First-principles data

1. elementary step CHCCC* + * → CCCC* + H* on Ru(10-15): optB88-vdW//rev-vdW-DF2 (remark: the same calculation in rev-vdW-DF2 missed its lab check) activation barrier from the adsorbed reactant 0.74 eV